Computed values

Formula & Space group & Case & Method & Result \\
\hline
trigonal V$_2$Pt$_3$SSe$_9$ & P3m1, #156 & +2.25% [0001]/[1$\bar{1}$00] shear strain & PBE+D3(BJ) & mean NN distance 2.498 angstrom; minimum first-shell distance around Pt 2.496 angstrom; longest center-to-vertex distance in the Pt coordination polyhedron 2.506 angstrom \\
tetragonal AuSn$_2$ & I4/mmm, #139 & -3.6% (001) biaxial strain, out-of-plane dimension fixed & GGA-PBEsol & mean NN distance 2.949 angstrom; minimum first-shell distance around Au 2.949 angstrom; longest center-to-vertex distance in the Au coordination polyhedron 3.146 angstrom \\
orthorhombic nickel monogermanide & - & +3.38% [001]/[010] shear strain & GGA-PBE & mean NN distance 2.356 angstrom; minimum first-shell distance around Ni 2.356 angstrom; longest center-to-vertex distance in the Ni coordination polyhedron 2.887 angstrom \\
hexagonal WPb$_2$ & P6$_2$22, #180 & cell parameters taken from WSn$_2$ & GGA-PBE & mean NN distance 2.922 angstrom; mean Pb-site bond distance (CN = 10) 2.991 angstrom \\
15R-zinc monosulfide & - & +3.38% [1$\bar{1}$00]/[0001] shear strain & GGA-PBEsol & mean NN distance 2.316 angstrom; minimum first-shell distance around S 2.314 angstrom; longest center-to-vertex distance in the S coordination polyhedron 2.329 angstrom \\
Ta3Mo3N4 & P4mm & +4.5% shear strain between [001] and [110] & GGA-PBEsol & mean NN distance 2.150 angstrom; minimum first-shell distance around Mo 2.118 angstrom; longest center-to-vertex distance in the Mo coordination polyhedron 2.225 angstrom \\
TaVNb$_2$S$_8$ & - & 2D sheet, ε$_{biax}$ = -2.4% in plane & GGA-PBE & mean NN distance 2.417 angstrom; thickness excluding van der Waals radii 3.167 angstrom; minimum first-shell distance around S 2.386 angstrom; longest center-to-vertex distance in the S coordination polyhedron 2.472 angstrom \\
trigonal hafnium(IV) telluride & P$\bar{3}$m1, #164 & ε = -4.5% along [1$\bar{1}$00], all other strain components zero & PBE+D3(BJ) & mean NN distance 2.833 angstrom; minimum first-shell distance around Hf 2.833 angstrom; longest center-to-vertex distance in the Hf coordination polyhedron 2.862 angstrom \\
Cd2SnSiN4 & Pc & +4.5% shear strain between [010] and [001] & GGA-PBE & mean NN distance 1.964 angstrom; minimum first-shell distance around Cd 2.238 angstrom; longest center-to-vertex distance in the Cd coordination polyhedron 2.411 angstrom \\
AuBi4 & Ccce & on the lattice of AuSn4 & GGA-PBEsol & mean NN distance 2.868 angstrom; mean Bi-site bond distance (CN = 4) 2.950 angstrom \\
diantimony tritelluride & - & 2D sheet, ε$_{biax}$ = -0.5% in plane & LDA & mean NN distance 2.993 angstrom; thickness excluding van der Waals radii 7.357 angstrom; minimum first-shell distance around Te 2.962 angstrom; longest center-to-vertex distance in the Te coordination polyhedron 3.119 angstrom \\
orthorhombic In$_2$GaAs$_3$ & Imm2, #44 & cell parameters taken from In$_2$GaSb$_3$ & r²SCAN & mean NN distance 2.711 angstrom; mean As-site bond distance (CN = 4) 2.780 angstrom \\
Mo$_2$S$_3$Te & - & 2D sheet, ε$_{biax}$ = +3% in plane & r²SCAN & mean NN distance 2.474 angstrom; thickness excluding van der Waals radii 3.904 angstrom; minimum first-shell distance around Mo 2.414 angstrom; longest center-to-vertex distance in the Mo coordination polyhedron 2.747 angstrom \\
chromium(III) oxide chloride & - & 2D sheet, ε$_{biax}$ = +0.8% in plane & GGA-PBEsol & mean NN distance 2.090 angstrom; thickness excluding van der Waals radii 5.011 angstrom; minimum first-shell distance around O 1.980 angstrom; longest center-to-vertex distance in the O coordination polyhedron 2.019 angstrom \\
WSSe & - & 2D sheet & GGA-PBEsol & mean NN distance 2.438 angstrom; thickness excluding van der Waals radii 3.384 angstrom; lattice constant a 3.208 angstrom; b lattice parameter 5.547 angstrom; mean W-site bond distance (CN = 6) 2.462 angstrom \\
α-elemental iron & - & ε = +2.25% along [110], all other strain components zero & GGA-PBEsol & mean NN distance 2.427 angstrom; minimum first-shell distance around Fe 2.427 angstrom; longest center-to-vertex distance in the Fe coordination polyhedron 2.464 angstrom \\